Simulation summary

Crystal	Symmetry	System	Theory	Remark	Result	experiment
HgZn2S2Te	Imm2, No. 44	substitutional Ag impurity at the Hg site, site fraction 1/5	r²SCAN	-	length of lattice vector a 3.929 Å; lattice constant b 12.45 Å; unit-cell edge length c 5.852 Å; mean dopant-site bond length (CN = 4) 2.662 Å; relative change in mean atomic volume -1.324 %	-
CoCr2Se4	C2/m	-	PBEsol	-	length of lattice vector a 12.34 Å; lattice constant b 3.597 Å; unit-cell edge length c 6.193 Å; volumetric mass density 6.606 g/cm³; mean nearest-neighbor separation 2.438 Å; conventional unit-cell parameter β 118.8 deg	-
Co6Ga5Ge	Cmmm	-	PBEsol	-	length of lattice vector a 4.020 Å; lattice constant b 12.07 Å; unit-cell edge length c 5.691 Å; volumetric mass density 9.316 g/cm³; mean nearest-neighbor separation 2.442 Å; shortest interatomic distance 2.429 Å	-
ordered LuTa0.5Nb0.5O4	P2, No. 3	-	r²SCAN	-	length of lattice vector a 5.055 Å; lattice constant b 5.385 Å; unit-cell edge length c 5.239 Å	-
ordered ZnS0.25Te0.75	R3m, No. 160	substitutional I impurity at the Te site (site 2 of 3), site fraction 1/12	r²SCAN	-	length of lattice vector a 4.230 Å; unit-cell edge length c 41.33 Å; mean dopant-site bond length (CN = 4) 2.872 Å; relative change in mean atomic volume 1.612 %	-
In3GaAl2As6	Cm	Sn substituting for In (site 2 of 3), 1 in 9	r²SCAN	-	length of lattice vector a 13.87 Å; lattice constant b 4.167 Å; unit-cell edge length c 11.82 Å; mean dopant-site bond length (CN = 4) 2.678 Å; relative change in mean atomic volume 0.892 %	-
YScO3	Pnma	Te substituting for Sc, 1 in 8	HSE06	doubtful: the cell may not be fully relaxed	length of lattice vector a 5.714 Å; lattice constant b 8.087 Å; unit-cell edge length c 5.421 Å; mean dopant-site bond length (CN = 6) 2.262 Å; relative change in mean atomic volume 2.666 %	-
Y2PtNi3Si4	P-4m2	Sb substituting for Si (site 1 of 3), 1 in 16	r²SCAN	-	length of lattice vector a 3.997 Å; unit-cell edge length c 9.667 Å; mean dopant-site bond length (CN = 4) 2.425 Å; relative change in mean atomic volume 1.785 %	-
MnRhCoZn	F-43m	-	r²SCAN	-	length of lattice vector a 5.924 Å	-
La2ScPd4Sb3	C222	Sr substituting for La, 1 in 6	r²SCAN	-	length of lattice vector a 6.334 Å; lattice constant b 6.336 Å; unit-cell edge length c 11.34 Å; mean dopant-site bond length (CN = 17) 3.573 Å; relative change in mean atomic volume 0.233 %	-
SnC (tin monocarbide)	P2/m, No. 10	-	r²SCAN	-	length of lattice vector a 4.688 Å; lattice constant b 3.618 Å; unit-cell edge length c 5.902 Å; volumetric mass density 4.726 g/cm³; mean nearest-neighbor separation 1.765 Å; mean nearest-neighbour (NN) distance of tin for a coordination number of 2 2.189 Å	-
barium magnesium zinc germanide (BaMg2Zn2Ge2)	R-3m, No. 166	substitutional Si impurity at the Ge site, site fraction 1/8	r²SCAN	-	length of lattice vector a 4.471 Å; unit-cell edge length c 26.31 Å; mean dopant-site bond length (CN = 7) 2.790 Å; relative change in mean atomic volume -0.466 %	-
Y2Ni4ZnAs3	P-4m2	-	r²SCAN	-	length of lattice vector a 3.997 Å; unit-cell edge length c 9.730 Å	-
intermetallic Au2Ga5	C2/c, No. 15	-	PBEsol	-	length of lattice vector a 14.78 Å; lattice constant b 6.886 Å; unit-cell edge length c 5.112 Å; volumetric mass density 10.10 g/cm³; mean nearest-neighbor separation 2.587 Å; conventional unit-cell parameter β 110.1 deg	-
rock-salt ScS	Fm-3m	Li substituting for Sc, 25% Li	r²SCAN	-	length of lattice vector a 5.199 Å; mean dopant-site bond length (CN = 6) 2.600 Å; relative change in mean atomic volume -1.039 %	-
orthorhombic lanthanum yttriate	Pnma, No. 62	substitutional Ca impurity at the Y site, site fraction 1/8	r²SCAN	-	length of lattice vector a 6.094 Å; lattice constant b 8.547 Å; unit-cell edge length c 5.877 Å; mean dopant-site bond length (CN = 6) 2.319 Å; relative change in mean atomic volume 0.191 %	-
Ca3Au4Zn7	P-1	-	r²SCAN	-	length of lattice vector a 4.424 Å; lattice constant b 8.198 Å; unit-cell edge length c 8.366 Å	-
yttrium scandium nitride (Y5ScN6)	C2/m, No. 12	substitutional La impurity at the Y site (site 3 of 3), site fraction 1/15	r²SCAN	-	length of lattice vector a 5.958 Å; lattice constant b 10.32 Å; unit-cell edge length c 5.947 Å; mean dopant-site bond length (CN = 6) 2.511 Å; relative change in mean atomic volume 1.649 %	-
ordered In0.25Al0.75As0.125Sb0.875	P3m1, No. 156	-	r²SCAN	-	length of lattice vector a 4.380 Å; unit-cell edge length c 28.88 Å	-
platinum palladium telluride (PtPd2Te6)	P-3m1, No. 164	substitutional I impurity at the Te site (site 2 of 3), site fraction 1/24	r²SCAN	-	length of lattice vector a 4.066 Å; unit-cell edge length c 16.06 Å; mean dopant-site bond length (CN = 3) 2.863 Å; relative change in mean atomic volume 1.351 %	-
ScAlTa2O8	Cmmm	-	HSE06	-	length of lattice vector a 6.461 Å; lattice constant b 6.710 Å; unit-cell edge length c 6.116 Å; volumetric mass density 7.037 g/cm³; mean nearest-neighbor separation 1.956 Å; shortest interatomic distance 1.896 Å	-
Ba2CaMg3	P4/mmm	Hf substituting for Ca, 1 in 4	r²SCAN	-	length of lattice vector a 4.123 Å; unit-cell edge length c 13.01 Å; mean dopant-site bond length (CN = 8) 3.128 Å; relative change in mean atomic volume -3.442 %	-
mercury thallium sulfide (HgTl4S2)	P-1, No. 2	substitutional As impurity at the S site, site fraction 1/10	r²SCAN	-	length of lattice vector a 4.088 Å; lattice constant b 7.228 Å; unit-cell edge length c 8.623 Å; relative change in mean atomic volume -1.249 %	-
intermetallic Ta4Ir	I4/m, No. 87	-	r²SCAN	-	length of lattice vector a 7.183 Å; unit-cell edge length c 3.326 Å	-
SrAcO2I	I4mm, No. 107	-	r²SCAN	-	length of lattice vector a 4.307 Å; unit-cell edge length c 13.92 Å	-
Sb3AsSe6	P21/m	-	r2SCAN+D3(BJ)	-	length of lattice vector a 11.91 Å; lattice constant b 3.914 Å; unit-cell edge length c 12.46 Å	-
scandium rhodium arsenide (Sc6RhAs2)	P31m, No. 157	-	r²SCAN	-	length of lattice vector a 7.384 Å; unit-cell edge length c 3.839 Å	-
Ag2CdSiSeTe3	Cm, No. 8	-	HSE06	-	length of lattice vector a 8.699 Å; lattice constant b 8.819 Å; unit-cell edge length c 7.605 Å; volumetric mass density 5.626 g/cm³; mean nearest-neighbor separation 2.533 Å; conventional unit-cell parameter β 124.1 deg	-
Cu2HgSnS3Te	Cm	P substituting for S (site 2 of 2), 1 in 12	r²SCAN	-	length of lattice vector a 8.111 Å; lattice constant b 8.107 Å; unit-cell edge length c 6.938 Å; mean dopant-site bond length (CN = 4) 2.359 Å; relative change in mean atomic volume -0.138 %	-
A15 Ti3Pd	-	-	r²SCAN	-	length of lattice vector a 5.041 Å	a = 5.055 Å (A15)
indium aluminum arsenide (In2AlAs3)	P63mc, No. 186	substitutional Cd impurity at the In site (site 1 of 2), site fraction 1/16	r²SCAN	-	length of lattice vector a 4.193 Å; unit-cell edge length c 20.86 Å; mean dopant-site bond length (CN = 4) 2.618 Å; relative change in mean atomic volume -0.202 %	-
CaPtGeSi2	I4mm	Zn substituting for Ge, 1 in 9	r²SCAN	-	length of lattice vector a 4.268 Å; unit-cell edge length c 10.05 Å; mean dopant-site bond length (CN = 5) 2.548 Å; relative change in mean atomic volume -0.160 %	-